DFT (PBE) run on LiPF6 (R-3) finished: lowest optical phonon at the zone centre (negative if imaginary) = 61.33 cm⁻¹, mean electronic relative permittivity = 1.858, long-wavelength refractive index (mean over directions) = 1.363, birefringence (extraordinary less ordinary index) = 0.001
DFT (PBE) run on rhombohedral BaTiO3 finished: energy of formation = -3.10 eV/atom; vs measured: BaTiO3 (α): formation enthalpy = -1651.8 kJ/mol (298 K)